First-principles data

## reaction Ir(EtCp)(chd)* → Ir(cyclo[CH2CHCHCHCHCH])(EtCp)* + H* on Ir(111) precovered with 1.2 (EtCp) per nm², 1.61 nm² cell, chd: 1,3-cyclohexadiene
RPBE//rev-vdW-DF2 results
remark: any barrier to entering the layer is left out
energy of the transition state relative to the gas-phase reactant: 1.25 eV

## AlI₃* on Al/Cu-terminated η2-CuAl(001), Miller indices in the b < c < a setting
rev-vdW-DF2 results
zero-point energy change on adsorption: 0.01 eV
net Bader charge on the adsorbate: -0.42 e
work function change on adsorption (one adsorbate per 1.23 nm²): 0.59 eV
highest harmonic wavenumber of the adsorbate: 353 cm-1

## diffusion of the interstitial F along the coincidence interface of tetragonal MoSi2(110) with Ti-terminated TiN(111), 4:9 heterointerface supercell, azimuthal angle 0.1°, misfit strain of 0.9% and 0.6% accommodated in TiN
RPBE results
remark: the same calculation in r2SCAN missed its lab check; an idealized interface
migration barrier (along [-111]): 1.38 eV
migration barrier (in the plane, perpendicular to [-111]): 1.38 eV
migration barrier in the easiest direction minus the bulk's: 1.09 eV
migration barrier in the easiest direction minus the bulk's, plus the segregation energy: -2.68 eV

## cleavage of hydrogen from surface-bound CH₃CCH, with CH₃CC and H both staying adsorbed, on Ni₂Al₃(101̄1) terminated by aluminum
rev-vdW-DF2 results
remark: this method missed its lab check
activation barrier from the adsorbed reactant: 1.45 eV
energy of the transition state relative to the gas-phase reactant: -1.21 eV

## Zr at the Σ11 (113)[1-10] symmetric tilt grain boundary in bcc Mo, substituting on the most open Mo site, one solute atom per 0.99 nm²
r2SCAN meta-GGA results
remark: this method missed its lab check
segregation energy from a substitutional site in bulk Mo (negative if bound): -1.62 eV

## clean anatase-TiO₂(101) slab, O atom (bonded to C; one of 4 alike) of intact adsorbed Mo(CO)6, adsorbate coverage of 0.86 per nm²
r2SCAN+rVV10 results
bond length O-C: 1.14 Å
height above the adsorbate-free surface's top heavy atom: 1.6 Å

## indium gallium oxide (amorphous, 2 In per 1 Ga), In atom (with a share of the trapped electrons; neighbours O at 2.18, 2.24 and 2.31 Å; nearest metal Ga at 3.09 Å; 2.82 Å from the defect) at interstitial H (charge -1; as a hydroxyl; nearest metals Ga at 2.3 Å, In at 2.4 Å, In at 2.5 Å, In at 2.7 Å and In at 2.8 Å)
LAK ΔSCF on r2SCAN geometries results
remark: not checked against measurements; a learned potential made the glass; it may ionize in a larger cell; metals trap two of the electrons, and in HSE06 such forms are almost never as stable as charge +1; without the cell's charged background, about 0.2 eV higher per unit of positive charge
core-level In 3d binding-energy shift (relative to its element's mean in the defect-free film): -0.72 eV

## indium gallium oxide (amorphous, 1 In per 2 Ga), O atom (bonded to 2 In and 1 Ga at 1.84 to 2.18 Å), defect-free, melt-quenched sample 5
r2SCAN with semicore states results
remark: such values missed their lab check; a learned potential made the glass
quadrupole coupling C_Q of ¹⁷O: 6.07 MHz

## Si(001)–HfO₂ interface, added P atom (bonded to 2 Si at 2.20 to 2.21 Å with an angle of 104°; 0.4 Å into the Si from the interface) at a Si dangling bond (backed by two Si and one O) with P in place of the Si (charge -2; 0.4 Å into the Si from the interface) in a stack
PBEsol ΔSCF on HSE06 geometries results
remark: atoms' shifts narrowly missed their lab check; one small model of the interface; includes a wider rearrangement of the stack
core-level P 2p3/2 binding energy (from the valence band maximum of Si, calibrated to one measured line): 127.30 eV

## Mo-site-doped 2H-MoTe₂ (P63/mmc) with an atomic ratio Tc/(Mo + Tc) of 4.17% (5.4×10²⁰ cm⁻³), bulk layered crystal, periodic neutral dopants, undoped r2SCAN+rVV10 lattice, site symmetry mm2, no SOC
LAK on r2SCAN+rVV10 geometries results
remark: not checked against measurements; another form is close in energy, and other methods may prefer it
computed mean energy of the majority-spin impurity band in the gap (above the valence band edge): 0.39 eV
computed bottom of the majority-spin impurity band in the gap (above the valence band edge): 0.27 eV
computed top of the majority-spin impurity band in the gap (above the valence band edge): 0.45 eV
filling of the majority-spin impurity band in the gap: 100 %
share on Tc of the majority-spin impurity band in the gap: 22 %
share on Tc's neighbors of the majority-spin impurity band in the gap: 13 %

## bare monoclinic HfO2(-111), one impact of a neutral 50 eV Ar atom, incident at 75° from the normal, on a line that passes 0.52 Å from O at the top and 1.84 Å from Hf 0.9 Å below the top, slab at 0 K
r2SCAN molecular dynamics results
remark: one trajectory, not a mean
kinetic energy of the atoms that stay (at the run's end, after 294 fs): 11.45 eV
gain in potential energy (at the run's end, after 294 fs): 9.13 eV
energy carried off by the damping that stands for the surrounding solid (at the run's end, after 294 fs): 8.32 eV

## Cl_O in amorphous In-Ga-Zn-O (In:Ga:Zn = 1:1:2), charge +1, as a chloride ion, with Cl bonded to Zn at 2.32 Å, In at 2.53 Å, Zn at 2.72 Å
r2SCAN meta-GGA results
remark: a learned potential made the glass
highest harmonic wavenumber of the defect's atoms, with the host held: 249 cm-1
Bader charge of that Cl: -0.63 e

## TiAl (#123), He diffusing interstitially
r2SCAN meta-GGA results
remark: not checked against measurements; run without spin, though r2SCAN would give the crystal moments
migration barrier for diffusion in three dimensions (without zero-point energy): 0.29 eV
migration barrier for diffusion in three dimensions (with zero-point energy): 0.26 eV

## a Si vacancy near the interface of Al2O3 on 4H-SiC(0001), 5.9 Å into the 4H-SiC from interface 1, the Si face, (0001), of 4H-SiC against Al2O3, at a site bonded to 4 C
HSE06 hybrid DFT results
remark: one site in one model
net spin moment (charge state -2): 2 μB
shortest distance across the vacancy, C-C (charge state -2): 3.31 Å
largest Hirshfeld spin of one atom, on C (charge state -2): 0.54 μB

## bromine adatom on Si-terminated Mo₃Si(110) bearing 14.8 preadsorbed Si atoms per square nanometre, supercell area of 1.35 nm²
rev-vdW-DF2 results
remark: this method missed its lab check on clean surfaces; the surface itself rearranges; the layer has a lower arrangement that the search missed
adsorption energy (negative if bound): -2.83 eV
change in adsorption energy from the clean surface (positive if weaker): 0.11 eV

## Ni(dmap) adsorbed on Ni/Si-terminated NiSi(111) precovered with 10.4 O per nm², 1.54 nm² cell, dmap: 1-dimethylamino-2-propoxide
r2SCAN+rVV10//rev-vdW-DF2 results
remark: the same calculation in rev-vdW-DF2 missed its lab check on clean surfaces; the surface itself rearranges; the layer rearranges into a lower form than its reference; the layer has a lower arrangement that the search missed; may include a further rebuilding of the surface; the clean surface's cell may differ in width; it binds differently on the clean surface
change in adsorption energy from the clean surface (positive if weaker): 0.27 eV

## monoclinic Ga₂O₃, Ca_{Ga}-Ti_{Ga} complex, charge +1, spin 1/2, on the Ga site with 6 O at a mean 2.00 Å and the Ga site with 6 O at a mean 2.00 Å, about C1 symmetry, nucleus: O with 2 Ga at 1.91 to 2.07 Å and 1 Ca at 2.30 Å, with the most spin
DD-PBE0 on HSE06 geometries results
isotropic ¹⁷O hyperfine coupling a: -56.4 MHz
axial ¹⁷O hyperfine coupling b (A∥ = a + 2b): -128 MHz
quadrupole coupling eQVzz/h of ¹⁷O: -14.4 MHz
net spin on the atom (in its Voronoi cell): 0.862 electrons

## HfF₄(100) with an extra HfF₄ formula unit, reaction Hf(HCOO)3* + F* + HCOOH(g) → Hf(HCOO)4* + HF(g) at the added Hf atom (originally bonded to 6 F), 1.52 nm² supercell
HSE06-D3(BJ)//r2SCAN+rVV10 results
remark: not checked against measurements
reaction energy of the ligand's uptake: 0.36 eV

## near-interface C_O plus H in an a-SiO₂/a-InGaZnO₄ stack, 4.0 angstroms inside the InGaZnO₄ (amorphous) from interface 1
HSE06 hybrid DFT results
remark: one site in one model; the glass itself may hold the carrier; the passivant doesn't stay bonded at the defect; includes a wider rearrangement of the stack; an unsure charge correction; its depth differs with its charge; this method missed its lab check
transition level above valence band of amorphous InGaZnO4 (+7/+5): 2.50 eV

## gas-phase abstraction TS connecting the reactants GeCl₄ + GeH₃ to the products GeCl₃ + GeH₃Cl, along the doublet reaction coordinate
ωB97X-D3(BJ) results
magnitude of the imaginary frequency: 350 cm-1
Ge-Ge distance (additional bond between the two reactants): 4.83 Å
Ge-Ge Mayer bond order (additional bond between the two reactants): 0.13
total Hirshfeld charge on the first reactant's atoms: -0.12 e
net spin population on the first reactant's atoms: 0.47

## *SiCl₂F₂ → *SiCl₂F + *F on the Co/Si-terminated CoSi₂(110) facet
harmonic transition-state theory on rev-vdW-DF2 results
remark: this method missed its lab check on barriers; DFT didn't follow the whole path
log10 of the forward rate constant in s⁻¹ (200 °C): 2.9
log10 of the forward rate constant in s⁻¹ (300 °C): 4.5
log10 of the forward rate constant in s⁻¹ (400 °C): 5.6
log10 of the backward rate constant in s⁻¹ (300 °C, per site at unit coverages): -0.3
log10 of the reaction probability per collision from the gas (300 °C): -8.9

## zinc blende GaSb (#216), Mnᵢ
HSE06 hybrid DFT results
remark: the guest may have taken a host atom's site; this charge state isn't settled
distance from the Mn atom to its nearest neighbour, Ga (charge -1): 2.59 Å

## wurtzite GaN (P63mc), Cd on Ga's site next to Fe on Ga's site, charge 0, spin 2, about C1 symmetry, nucleus: Ga with 4 N at 1.93 to 1.99 Å, 3.17 Å from the atom with the most spin
DD-PBE0 on HSE06 geometries results
quadrupole coupling eQVzz/h of ⁶⁹Ga: 14.4 MHz
net spin on the atom (in its Voronoi cell): 0.005 electrons

## CH3CH2CH2 adsorbed on Al-terminated NiAl(100)
r2SCAN+rVV10//rev-vdW-DF2 results
remark: the same calculation in rev-vdW-DF2 missed its lab check
formation energy (against CH4(g) and H2(g)): 1.14 eV